First-principles data

Q: What does PBEsol give for fluorine substituting for oxygen (next to 2 Ru) in tetragonal Ba2HfRuO6 (space group P4/mmm, #123) (16.7% F doping) (remark: not the ground state)?
A: The electronic density of states near the Fermi level (within about 0.4 eV) is 0.383 states/eV per atom.

Q: What does r2SCAN+rVV10 give for NbMoS2Se2 (space group P-6m2) (remark: doubtful)?
A: The electronic density of states near the Fermi level (within about 0.4 eV) is 0.408 states/eV per atom.

Q: What does r2SCAN give for a neutral O vacancy (site 3 of 3) in NbV3O8 (space group Cmmm) (24-atom cell)?
A: The electronic density of states near the Fermi level (within about 0.4 eV) is 0.274 states/eV per atom, the spin polarization near the Fermi level is 99.65 %, the total spin magnetic moment of the cell is 10 μ_B and the highest spin magnetic moment among all atomic sites is 1.361 μ_B.

Task: estimate the r2SCAN result for neutral ruthenium on the iridium site in rhombohedral RuIr (space group R-3m, #166) (32-atom host supercell).
Answer: electronic density of states near the Fermi level (within about 0.4 eV) 0.941 states/eV per atom

Q: What does PBE give for the neutral hydrogen interstitial in trigonal BeGeAs2 (space group P3m1, #156) (36-atom host supercell)?
A: The electronic density of states near the Fermi level (within about 0.4 eV) is 0.108 states/eV per atom.

Q: What does PBEsol give for Ag2Al5 (space group R-3m) (remark: doubtful)?
A: The electronic density of states near the Fermi level (within about 0.4 eV) is 0.361 states/eV per atom.

Task: estimate the LDA result for nickel substituting for cobalt (site 2 of 2) in hexagonal TaWCo6 (space group P-6m2, #187) (5.56% Ni-doped, under +0.75% (0001) epitaxial strain).
Answer: electronic density of states near the Fermi level (within about 0.4 eV) 0.893 states/eV per atom

Task: estimate the r2SCAN result for Hf6CN3 (space group Pm).
Answer: electronic density of states near the Fermi level (within about 0.4 eV) 0.376 states/eV per atom

Task: estimate the PBE result for triclinic Li9Al4 (space group P-1, #2).
Answer: electronic density of states near the Fermi level (within about 0.4 eV) 0.262 states/eV per atom

Q: What does LDA give for tetragonal NaBaInGa2P4 (space group P-42m, #111) (remark: doubtful)?
A: The electronic density of states near the Fermi level (within about 0.4 eV) is 0.161 states/eV per atom.

Q: What does PBE give for Ag2CuNiAu4Sn4 (space group C2/m)?
A: The electronic density of states near the Fermi level (within about 0.4 eV) is 0.412 states/eV per atom and the E_mix (ref. AgCuAu2Sn2 and AgNiAu2Sn2, both Cmcm) is 0.824 meV per atom.

Q: What does PBE give for tetragonal NbW2CrP2 (space group P4mm, #99)?
A: The electronic density of states near the Fermi level (within about 0.4 eV) is 0.551 states/eV per atom.